First-principles data

hybrid DFT (HSE06) predicts that Ga substituting for Al complexed with Hf substituting for Al (Ga(Al)–Hf(Al)) in theta-alumina (charge 0, spin 1/2, on the Al site with 4 O at a mean 1.77 Å and the Al site with 6 O at a mean 1.93 Å, about C1 symmetry, nucleus: Al with 6 O at 1.83 to 2.00 Å, 3.06 Å from the atom with the most spin) (remark: this charge is never the stable one) has a ²⁷Al quadrupolar coupling constant of -4.00 MHz, an EFG asymmetry (Vxx − Vyy)/Vzz of 0.53, a N↑ − N↓ in the atom's Voronoi cell of 0.008 electrons, a s-projected spin magnetization within the atom's PAW sphere of 0.005 electrons, a net p-electron spin within the atom's projector augmented-wave sphere of 0.003 electrons and a d-orbital spin population in the atom's PAW sphere of 0.001 electrons.

hybrid DFT (HSE06) gives Hf substituting for Al complexed with an Al vacancy defect (Hf(Al)–Vac(Al)) in wurtzite aluminum nitride (charge 0, spin 1, about Cs symmetry, nucleus: Al with 4 N at 1.87 to 1.89 Å, 1.87 Å from the atom with the most spin, mean of 2 alike, the higher in isotropic coupling's size of 2 such) a ²⁷Al quadrupolar coupling constant of 2.97 MHz, an EFG asymmetry (Vxx − Vyy)/Vzz of 0.77, a N↑ − N↓ in the atom's Voronoi cell of 0.000 electrons, a s-projected spin magnetization within the atom's PAW sphere of -0.003 electrons, a net p-electron spin within the atom's projector augmented-wave sphere of -0.005 electrons and a d-orbital spin population in the atom's PAW sphere of 0.005 electrons.